First-principles data

DFT (LDA) gives AgSe (C2/c) an average Se-site bond length (3 nearest neighbors) of 2.561 Å. DFT-r2SCAN predicts that monoclinic CuAlMo₂Se₈ (P2) has an average Se-site bond length (3 nearest neighbors) of 2.526 Å. DFT (LDA) gives monoclinic Hf₃ZrSe₈ (C2/m) an average Se-site bond length (3 nearest neighbors) of 2.625 Å. rev-vdW-DF2 predicts that orthorhombic GeSe (Pnma) (on the lattice of GeS) has an average Se-site bond length (3 nearest neighbors) of 2.544 Å. PBE+D3(BJ) predicts that monoclinic MoReSe₄ (Cm) has an average Se-site bond length (3 nearest neighbors) of 2.533 Å. PBE+D3(BJ) predicts that monoclinic BiTaSe₄ (P2/m) has an average Se-site bond length (3 nearest neighbors) of 2.743 Å. PBE+D3(BJ) gives monoclinic W₂MoReSe₈ (Pm) an average Se-site bond length (3 nearest neighbors) of 2.557 Å. PBE+D3(BJ) gives monoclinic VSn₂NbSe₈ (P2/m) an average Se-site bond length (3 nearest neighbors) of 2.639 Å. DFT-PBEsol predicts that HfVSe4 (P21/c) has an average Se-site bond length (3 nearest neighbors) of 2.555 Å. DFT-PBEsol predicts that monoclinic SnSi₂GeSe₈ (P2) has an average Se-site bond length (3 nearest neighbors) of 2.745 Å. PBE+D3(BJ) predicts that monoclinic TaNb₃Se₈ (P2/m) has an average Se-site bond length (3 nearest neighbors) of 2.597 Å. DFT-r2SCAN gives monoclinic TaNSe (P2₁/c) an average Se-site bond length (3 nearest neighbors) of 2.675 Å.